Calculations on the etch step (*Si)SiHF2 + HCl(g) → *SiH + SiHClF2(g) (HCl breaking the last Si-Si back bond) on Si(111), with one H on each top Si atom (1.15 nm² cell) with r2SCAN+rVV10 yield a Si-Cl distance at the transition state (a bond that the reaction forms) of 2.55 Å, a Si-H distance at the transition state (a bond that the reaction forms) of 1.82 Å, a scissile Cl–H bond length in the transition structure of 1.70 angstrom, a TS bond distance of the Si–Si bond cleaved in the reaction of 2.61 angstrom and a TS imaginary frequency (lower bound) of 734 cm^-1. With r2SCAN+rVV10, we obtain for the etch step (*O)3SiCl + HCl(g) → (*O)2SiCl2 + *OH (HCl breaking the Si-O back bond) on OH-terminated amorphous SiO2 (4.1 OH nm⁻²) (reacting Si initially has nearest neighbors O at 1.61, 1.62 and 1.64 Å and Cl at 2.04 Å and loses its bond to the one at 1.64 Å, 1.45 nm² cell) (remark: one patch of a glass that a learned potential made; one site of one small amorphous model; the reference surface relaxed to a lower form; the surface is metastable, as it has a lower form) a Si-Cl distance at the transition state (a bond that the reaction forms) of 2.57 Å, a O-H distance at the transition state (a bond that the reaction forms) of 1.04 Å, a scissile Cl–H bond length in the transition structure of 1.81 angstrom and a scissile Si–O bond length in the transition structure of 1.81 angstrom.